Calculated properties

Task: estimate the DFT (PBEsol) result for ordered CuIn0.5Ga0.5 (P4/mmm).
Answer: energy of formation 0.06 eV per atom

Task: estimate the DFT (PBEsol) result for CsK2Ag3C6 (C2/m) (remark: doubtful: it relaxed to a cell whose proportions differ from the given one's by over 8%).
Answer: energy of formation 0.44 eV per atom

Q: What does HSE06 hybrid DFT give for ordered Sn0.1Ge0.3Si0.6 (Imm2)?
A: The energy of formation is 0.05 eV per atom.

Task: estimate the HSE06 hybrid DFT result for inverse Heusler Mn2RuSn.
Answer: energy of formation -0.16 eV per atom

Q: What does LAK give for RbSbO2 (C2/c) (remark: doubtful: it includes the strain energy of another functional's geometry)?
A: The energy of formation is -1.76 eV per atom.

Q: What does DFT (PBEsol) give for ZrGaIn2 (I4/mmm)?
A: The energy of formation is -0.39 eV per atom.

Q: What does SOGGA give for ordered In0.4Ga0.6As0.8Sb0.2 (Cm)?
A: The energy of formation is -0.17 eV per atom.

Q: What does r2SCAN meta-GGA give for ordered PdAl0.5In1.5 (Pn-3m)?
A: The energy of formation is -0.46 eV per atom.

Q: What does r2SCAN+SOC give for A15 Ti3Ir?
A: The energy of formation is -0.63 eV per atom.

Task: estimate the BEEF-vdW result for ordered K1.5Na0.5N2Br (Cm) (remark: doubtful: it includes the strain energy of another functional's geometry).
Answer: energy of formation -0.80 eV per atom

Task: estimate the OFR2 result for ordered InI0.5Br0.5 (C2/m) (remark: doubtful: it includes the strain energy of another functional's geometry).
Answer: energy of formation -0.66 eV per atom

Task: estimate the PET-OMat-S (machine-learned potential) result for YHfPt4Ge2 (P-6m2).
Answer: energy of formation -0.92 eV per atom